Computed values

GdPb₃ (Pm3̄m)
functional: r2SCAN+rVV10
incompressibility: 58 GPa

Ga4GeSb2Te (I-42m), temperature: 300
functional: HSE06+D3
BTE-predicted c-direction phonon thermal conductivity κph at 300 K in HSE06: 14.89 W/mK